Simulation summary

We ran DFT (r2SCAN) on AlCoSi (space group Pnma) (remark: the magnetic order is undecided) and found that its magnetic moment is 0.16 μB/atom.